DFT results

HSE run on bixbyite diindium trioxide in Ia-3, V(In), charge 0, spin 1/2, on the In site with 6 O at a mean 2.19 Å, about C2 symmetry, nucleus: In with 5 O at 2.09 to 2.19 Å, 2.51 Å from the atom with the most spin, mean of 2 alike (remark: the isotropic part lacks core polarization) finished: ¹¹⁵In isotropic hyperfine constant = -29.0 MHz, ¹¹⁵In dipolar hyperfine coupling T (A∥ = A_iso + 2T) = 0.59 MHz